Simulation summary

crystal & space group & system & functional & result \\
\hline
pyrite-type SiN$_2$ & - & interstitial H atom (H$_\text{i}$) & r2SCAN with HSE06 band edges & ε(1+/1-) − E$_v$ 2.59 eV; E$_c$ − ε(1+/1-) 4.14 eV \\
Na$_2$PbI$_4$ & No. 65 & substitutional Eu impurity at the Na site (Eu$_\text{Na}$) & HSE06 & ε(1+/1-) − E$_v$ 2.99 eV; E$_c$ − ε(1+/1-) 0.58 eV; ε(1-/2-) − E$_v$ 3.34 eV; E$_c$ − ε(1-/2-) 0.22 eV \\
LiNbO3-type MgTiO$_3$ & - & substitutional Nb impurity at the Ti site (Nb$_\text{Ti}$) & r2SCAN with HSE06 band edges & number of unpaired electrons per defect of charge +1 0.00; number of unpaired electrons per defect of charge 0 1 \\
C$_{12}$H$_8$N$_4$S$_4$Zn & No. 15 & (110) surface, H-terminated, with S (out of CS), S, C (out of CS), S and C beneath & r2SCAN+rVV10 & γ$_{surf}$ 0.12 J/m² \\
LiNbO3-type ZnTiO$_3$ & No. 161 & (11$\bar{2}$0) surface, terminated by 2 O, with O beneath, from the bulk band edges & r²SCAN & electron affinity (EA) 4.07 eV \\
IrF4 & Fdd2 & (110) surface, ending in half a plane of F over half a plane of F and F, from the bulk band edges & r²SCAN & electron affinity (EA) 7.46 eV \\
GaVO4 & C2/m & neutral O vacancy, site 4i at 0.14 0 1.0, O-rich & r²SCAN & defect formation energy without geometry optimisation 4.90 eV; change in total magnetic moment 2 Bohr magnetons \\
defect chalcopyrite ZnAl$_2$Se$_4$ & - & interstitial Se (Se$_\text{i}$) & r2SCAN with HSE06 band edges & zero-phonon energy for electron capture at a centre of charge +1 2.40 eV; lattice relaxation energy for electron capture by the +1 charge state 0.75 eV; average phonon energy for electron capture in charge state +1 22 meV; lower-bound estimate of the Huang–Rhys parameter S for electron trapping in charge state +1 34.4; classical barrier for nonradiative electron capture in the +1 charge state 0.91 eV; free-to-bound emission peak (radiative electron capture, initial q = +1) 1.65 eV \\